DFT results

MgNiFe4O8 in R3m, -0.8% biaxial strain in the (0001) plane by MACE-MPA-0 (machine-learned potential) (remark: not the ground state) → energy relative to the unstrained structure 1.360 meV atom⁻¹, ⟨σ_∥⟩ (tension positive) -2.433 GPa
Au2InPd in Pmmm by DFT (PBEsol) → volume 17.0 A^3/atom
Cs2O12SrV4 in P4/mmm, +3% uniaxial strain along [001], other dimensions held by r2SCAN meta-GGA → average electron effective mass 2.45 m_e
BGa3Gd5 in P63/mcm by PBE+U → lattice constant a 8.961 Å, c-axis length 6.346 Å
VPtSi in F-43m by r2SCAN meta-GGA → ρ 9.361 g/cc, mean NN distance 2.509 Å, lattice constant a 5.794 Å, mean bond length between the Pt site and its 8 nearest neighbours 2.509 Å
Se4SnV, 2D sheet, -2% uniaxial strain in its plane, at right angles to a shortest lattice vector by DFT (PBEsol) → computed band-gap energy 0.00 eV
ordered ZnS0.25Se0.25Te0.5 in P3m1 by DFT (PBE) → elastic stiffness c13 28.76 GPa, elastic stiffness c33 102.2 GPa, elastic stiffness c44 20.21 GPa, VRH Poisson's ratio 0.295, longitudinal sound speed in the polycrystalline material 4.024 km/s, transverse sound velocity v_t of the polycrystalline aggregate 2.169 km/s
ordered ZnS0.5Se0.5 in P-4m2 by HSE06@PBE → computed band-gap energy 2.50 eV